Calculated properties

The (001) surface of KBa3ZnTa3N8 (P21/c) was studied in DFT-r2SCAN, where its ionization potential equals 2.82 eV.
orthorhombic Ca2PdO3 (Immm) was studied in DFT-HSE06, where its calculated least direct gap equals 2.35 eV and its calculated band gap with spin-orbit coupling equals 2.00 eV.
monoclinic BeGe20Si10N40(010) (Pm) was studied in DFT-r2SCAN, where its surface energy equals 1.94 J/m².
Within DFT-r2SCAN, rhombohedral Zr8O3N6 (R-3m) is found to have a density of 6.86 g/cm³, an energy above competing phases of 77 meV/atom, a cohesive energy of 7.17 eV/atom and a states at Fermi level of 0.01 per eV per atom.
Within DFT-r2SCAN, trigonal Sc3HfN (P-3m1) is found to have a volume of 18.9 Å³ per atom.
Within r²SCAN+rVV10, tetragonal ScZrGe2 (I41md) is found to have a bulk modulus of 115 GPa.
Within the study of a defect in HSE06 (with r²SCAN+rVV10's lattice and size correction), the point defect H_i in tetragonal Na3O(N3) (P4/mbm) is found to have an interstitial hydrogen's donor level below the conduction-band bottom, by HSE06 of 0.74 eV, a defect's acceptor level by HSE06, above the valence-band top of 2.74 eV, a defect's deepest level by HSE06, from the nearer band edge of 0.74 eV and a formation energy of interstitial H⁺ at the valence-band top, from H2 gas, by HSE06 of -1.73 eV.
hexagonal TiW4C5 (P63/mmc) was studied in DFT-r2SCAN, where its net magnetic moment equals 0.00 μB per atom.
triclinic SrLa3Cr2Ru2O12 (P1) was studied in DFT-r2SCAN, where its calculated band gap equals 0.00 eV.
orthorhombic Ti5N6 (Cmmm) was studied in DFT-r2SCAN, where its mean surface energy of the equilibrium shape equals 1.18 J/m², its share of the equilibrium shape on its main form of face equals 40 %, its flatness of the equilibrium shape equals 1.26, its elongation of the equilibrium shape equals 1.15, its sphericity of the equilibrium shape equals 0.80 and its formation energy of a 5 nm particle equals -1.645 eV per atom.
orthorhombic Li2SiTeS2 (Cmc21) was studied in DFT-HSE06, where its calculated band gap equals 3.28 eV.
Within r²SCAN, against HSE06's band edges, the point defect N_O in cubic Tl2Si2O5 (Fm-3m) is found to have a defect's donor level, below the conduction-band bottom of 3.56 eV, a defect's acceptor level, above the valence-band top of 1.83 eV and a depth of N's deepest level of 1.83 eV.